DFT results

one Ti atom filling a single Ni vacancy 0.5 Å beneath the Ni/Si-terminated (111) facet of NiSi, indexed with b < a < c, Ti off-site after relaxation by r²SCAN+rVV10 on rescaled rev-vdW-DF2 geometries (remark: the same calculation in rev-vdW-DF2 missed its lab check on pure metals; a host atom moved far off its site; metastable, as a structure with a displaced host atom lies lower) => substitution energy (Ti taken from solid Ti, Ni returned to ferromagnetic solid Ni) 0.11 eV, segregation energy (from the like site 4.0 Å deep, negative if this site is favored) -1.17 eV